Calculated properties

Ba2MnReO6 (Fm-3m)
functional: r²SCAN+U
interband ε2 (3 eV): 0.34
interband ε2 (5 eV): 1.7

N₂SrZr (#129)
functional: r²SCAN
distance to the next valence band: 0.00 eV